Computed values

According to HSE06 hybrid DFT, an Y_Zr center in monoclinic ZrO2 (P21/c, No. 14) (charge +1, spin 1, about C1 symmetry, nucleus: Zr with 7 O at 2.09 to 2.17 Å, 2.17 Å from the atom with the most spin) (remark: a lower, rearranged state exists) has a Voronoi spin population of the atom of -0.035 electrons, a PAW-sphere s spin population of the atom of -0.005 electrons, a local p-channel spin population (PAW-sphere projection) of -0.002 electrons and a d contribution to the site's PAW-sphere spin magnetisation of -0.026 electrons.

According to r²SCAN+rVV10, the etch step *PH + HCl(g) → Cl (on 2 In) + *PH-H (HCl splitting its H-Cl bond) on InP(100) (2×2) with P-dimer termination, one H on each dimer (surface area of 1.39 nm² per cell) has a phosphorus-hydrogen distance in the transition-state geometry, for the bond that forms of 1.80 Å, a Cl-H separation at the saddle point (bond broken in the reaction) of 1.48 Å and a lower bound on the magnitude of the transition-state imaginary frequency of 258 cm⁻¹.

According to r²SCAN+rVV10, an adatom of Ti on free-standing monolayer WSe2 (2H) under 2% biaxial compression (remark: the same atoms are lower as another defect; not checked against measurements) has a binding energy of the free neutral atom to the sheet (positive if bound) of 1.53 eV.

According to DFT-LDA, wurtzite Al0.67Sc0.33N co-doped with Hf on 2.08% of cation sites and C on 2.08% of anion sites (zero stress, single Al31Sc16HfCN47 SQS, homogeneous polarization switching via the nonpolar h-BN-like phase) (remark: not checked against measurements) has an activation barrier for ferroelectric switching of 43.4 meV per formula unit, an end-point energy difference of the switching path (final minus initial) at fixed dopant arrangement of 8.2 meV per formula unit and a half the switched polarization along c of 101.6 μC/cm².

According to r²SCAN+rVV10//rev-vdW-DF2, adsorbed AlH(CH3)2 on Al-terminated Al3Ta(110) carrying 7.2 pre-adsorbed Br per nm² (in-plane cell area 1.4 nm²) (remark: the same calculation in rev-vdW-DF2 missed its lab check on clean surfaces; the surface itself rearranges; the layer rearranges into a lower form than its reference; may include a further rebuilding of the surface; it binds differently on the clean surface) has a ΔE_ads relative to the clean surface (positive = weaker adsorption) of 0.79 eV.

According to r2SCAN meta-GGA, an O atom (bonded to 1 In and 2 Ga at 1.84 to 2.26 Å) in a-InGaO (In:Ga = 2:1) (defect-free, melt-quenched sample 5) (remark: such values missed their lab check; a learned potential made the glass) has a ¹⁷O C_Q of 4.20 MHz and a quadrupole asymmetry parameter η of 0.74.

According to HSE06-D3(BJ)//r²SCAN+rVV10, the ligand transfer F* + TiBr4 → Br* + TiFBr3, which hands Br to a top Zn atom (originally bonded to 4 F and 1 O) on fluorinated wurtzite ZnO(10-10) with 11.9 F/nm² (surface area of 1.34 nm² per cell) (remark: r2SCAN+rVV10 missed its lab check on barriers; a higher saddle may lie on the way; a ligand has nearly transferred in the adsorbed state; a lower path may exist; the barrier may be largely the molecule's release from another site; the surface is metastable, as it has a lower form) has an intrinsic barrier from the adsorbed state of 0.85 eV and an overall barrier height with desorption, max(E_j − E_i) for state j after state i of 0.85 eV.

According to ωB97M-V//ωB97X-D3(BJ), SiF(OCH3)3 + CH3OH → Si(OCH3)4 + HF (gas-phase protonolysis) has a ΔH of reaction at 298 K of 36.0 kJ/mol, a Gibbs free energy of the products relative to the reactants at 100 °C and 1 bar of 46.1 kJ/mol, a Gibbs free energy of the products relative to the reactants at 200 °C and 1 bar of 49.1 kJ/mol, a Gibbs free energy of the products relative to the reactants at 300 °C and 1 bar of 52.0 kJ/mol and a Gibbs free energy of the products relative to the reactants at 400 °C and 1 bar of 55.0 kJ/mol.

At the DFT-LDA level, HfO2 (polar orthorhombic, No. 29) doped with La and V on 6.25% and 6.25% of the cation sites respectively (zero pressure, one Hf28La2V2O64 SQS) (remark: linear only in small fields) shows an average clamped static dielectric constant of 28.5, a static k value along the long a-axis at fixed strain of 25.8, a static dielectric constant along b at fixed strain of 28.3 and a static relative permittivity ε_r along the polar c-axis at constant strain of 31.2.

At the GGA-PBEsol level, Ag diffusion along the coincidence interface of Cu(111) with O-terminated α-quartz SiO2(0001) (matched at 4:1 surface cells, rotated by 0°, SiO2 strained by 2.8% and 2.8%) (remark: the same calculation in r2SCAN missed its lab check; an idealized interface) shows a substitutional Ag energy relative to the most stable Ag site there of 0.17 eV, a relative energy of the substitutional Ag–vacancy pair on Cu sites, referenced to the most stable Ag state there of 0.00 eV and an interstitial or interstitialcy Ag defect energy, with the most stable Ag state there as zero of 0.59 eV.

At the r²SCAN on r²SCAN+rVV10 geometries level, an O atom (bonded to C; accepting an H bond from O) of intact adsorbed hexafluoroacetylacetone (enol) on bare Cu2O(111) (coverage 0.81 per nm²) (remark: another termination may be more stable; the surface is metastable, as it has a lower form; includes a rearrangement of the slab; at best metastable, as a reacted form is lower) shows an O Bader charge (ground state) of -1.16 e.

At the transition-state theory with Eckart tunneling on PBE0-D3(BJ)//ωB97X-D3(BJ) level, the gas-phase ligand exchange RuOF4 + AlH(CH3)2 → RuH(O)F3 + Al(CH3)2F (remark: not checked against measurements; a far lower saddle may exist; overstated, as the saddle lies below the reactants) shows a log₁₀ of the rate coefficient in cm³ molecule⁻¹ s⁻¹ at 100 °C in the high-pressure limit of -10.0, a log₁₀ of the rate coefficient in cm³ molecule⁻¹ s⁻¹ at 200 °C in the high-pressure limit of -10.9, a log₁₀ of the rate coefficient in cm³ molecule⁻¹ s⁻¹ at 300 °C in the high-pressure limit of -11.5 and a log₁₀ of the rate coefficient in cm³ molecule⁻¹ s⁻¹ at 400 °C in the high-pressure limit of -11.9.

According to ωB97M(2) with measured sublimation enthalpies and rev-vdW-DF2's formation energy of the solid, the reaction 2 Ni(CH2CHCH2)Cp(g) + 17/2 [AlH(CH3)2]2(g) → Ni2Al3(s) + 2 Al(CH2CHCH2)(CH3)2(g) + 2 AlCp(g) + 10 Al(CH3)3(g) + 17/2 H2(g) (remark: the same calculation in ωB97M-V missed its lab check) has a ΔH(298 K) of reaction of 5.25 eV.

At the ωB97M-V/C-PCM//B3LYP-D4 level, aqueous-phase In–O bond scission in the In2O3 cluster model In(OH)2(H2O)-OIn(OH)2(H2O) by HO2⁻ without O–O cleavage in the anion (3 extra explicit H2O, [etchant] = 1 M, incoming ligand coordinates to the metal first) (remark: this method missed its lab check; the metal has fewer neighbors than in many solids, so may react far more easily than its film; the metal may hold too few waters; ωB97M-V's barriers on metals are below measured ones; forms with a further bridge, which can be much lower, were left out) shows a log₁₀(k_TST/s⁻¹) per bond (25 °C, [etchant] = 1 M) of 5.3.

According to rev-vdW-DF2, the band of the rock of CH3 bonded to C (mixed with the rock of CH2 bonded to C and N; the higher in wavenumber of 2 such; one mode per cell) at the reacting site before the step O-H* + O-SiH2(NEt2)* → (O)2SiH2* + HNEt2 (earlier: SiH2(NEt2)2 binds at O-H and loses NEt2 as HNEt2) on amorphous InGaZnO4 slab bearing 6.9 OH per square nanometer of surface (in-plane cell area of 1.2 nm²) (remark: not checked against measurements; one small patch, and a learned potential made the glass) has an IR intensity per cell with the field normal to the surface of 3.1 km/mol.

At the r2SCAN meta-GGA level, Co interstitial in a-La2O3 (charge state q = +2, electron chemical potential at midgap, average over the cells' most stable sites) (remark: not checked against measurements; a learned potential made the glass; the glass settled further in some cells) shows a solution energy referenced to bulk Co of 0.63 eV and an E_sol vs. isolated Co atom of -3.99 eV.

At the RPBE//r²SCAN+rVV10 level, the etch step (*Ge)(*GeH)GeCl2 → the surface without it + GeCl2(g) (GeCl2 leaving; once the site has reacted with 1 HCl) on hydrogen-terminated germanium (110) with one Ge-H bond per top-layer atom (simulation cell of 1.36 nm²) (remark: r2SCAN+rVV10 missed its lab check on desorption) shows a reaction energy to separated products of -0.77 eV and an E_des of the gaseous product of -0.22 eV.

At the optB88-vdW//rev-vdW-DF2 level, SiH4 adsorbed on Si-terminated C54-TiSi2(111) precovered with 3.9 (Cp) per nm² (in-plane cell area 1.82 nm²) (remark: the same calculation in rev-vdW-DF2 missed its lab check on clean surfaces; the layer has a lower arrangement that the search missed) shows an adsorbate binding energy (negative = attractive) of -0.35 eV.

At the HSE06 hybrid DFT level, polar orthorhombic (Pca21) Hf0.5Zr0.5O2 with Ca on 3.12% of the cation sites, compensating vacancies on 1.56% of the O sites and uncompensated vacancies on 1.56% of the O sites (stress-free, one quasi-random Zr16Hf15CaO62 cell) (remark: not checked against measurements) shows a computed bandgap energy (counting any defect levels) of 2.33 eV.

At the r²SCAN+rVV10 level, a free-standing 4-cation-layer film of hexagonal P-3m1 La2O3 with (0001) faces (Miller-indexed on a 3.9 × 3.9 × 6.1 Å cell, 2×2 surface supercell, 3 × (O → NH) on each face per 53 Å² cell) (remark: not checked against measurements) shows a ⟨q_Bader⟩ of cations in cation layer 1 (surface layer = 1, average of both faces) of 2.02 e and a ⟨q_Bader⟩ of cations in cation layer 2 (surface layer = 1, average of both faces) of 2.08 e.

At the r²SCAN-D4/SMD//B3LYP-D4 level, the reaction of the OH⁻ anion with Si(OH)F2–OSiH3 (model compound for SiO2) that cleaves the Si–O linkage in water (with 2 extra explicit water molecules and 1 M etchant, via an associative route) (remark: this method missed its lab check) shows a ΔG of the reactant complex vs. separated reactants (25 °C) of -48.5 kJ/mol, a ΔG‡(TS1) relative to separated reactants (Si–O formation + 2 H transfers, 25 °C) of -1.1 kJ/mol, a Gibbs free energy of the intermediate (adduct) relative to the separated reactants at 25 °C of -65.7 kJ/mol, a G_rel(TS2) at 25 °C (Si–O bond rupture, isolated reactants = 0) of -20.8 kJ/mol and a free energy of the product complex with respect to the isolated reactants at 25 °C of -56.3 kJ/mol.

According to r²SCAN molecular dynamics, the recoil ejection of Hf from the surface of bare amorphous HfO2 (Hf sitting 1.85 Å below the top atom, 5-fold coordinated to substrate O, one run after a 19.41 eV kick straight out along the normal, lateral cell area 1.19 nm², 0 K) (remark: may be off, as the trajectory didn't conserve energy well; a learned potential made the glass) has a polar emission angle of HfO2 on clearing the surface of 51 deg, a parallel kinetic energy E_∥ of HfO2 on clearing the surface of 1.12 eV, a rotational and vibrational kinetic energy of HfO2 on leaving the surface of 0.86 eV, a lattice kinetic energy as the departing HfO2 clears the slab of 4.65 eV and a displacement of the most displaced slab atom as the departing HfO2 clears the surface of 0.69 Å.

At the PBE0-D3(BJ)//ωB97X-D3(BJ) level, the gas-phase protolysis Ru(C2H5)Cp(CO)2 + CH3SH → Ru(CH3S)Cp(CO)2 + C2H6 (remark: the same calculation in ωB97M-V missed its lab check on transition metals' reaction enthalpies) shows a ΔH of reaction at 298 K of -82.9 kJ/mol.

At the DD-r²SCAN level, a N_O center in zircon-type HfSiO4 (total magnetization (μB): 1 for q = +2, 0 for q = +1, metastable minimum for q = +1) (remark: one charge is never the lowest (negative U); the same atoms are lower as another defect; such values missed their lab check) shows a vertical emission energy for radiative electron capture at charge state +2 of 4.93 eV, a vertical photoionisation energy for electron release from charge state +1 of 7.67 eV, a vertical optical emission energy, defect to valence band, charge +1 before capture of 0.92 eV and a vertical optical transition energy for hole ionization at q = +2 of 3.65 eV.